Simulation summary

trigonal AlN2W [P3m1, no. 156] by PET-OMat-S (machine-learned potential) => lowest optical phonon at the zone centre (negative if imaginary) 171.3 cm⁻¹
tetragonal ordered Hf0.5Zr0.5N(110) [P4/mmm, no. 123], 9.0 Å film by DFT-PBEsol => density of states within about 0.2 eV of the Fermi level 0.432 states/eV per atom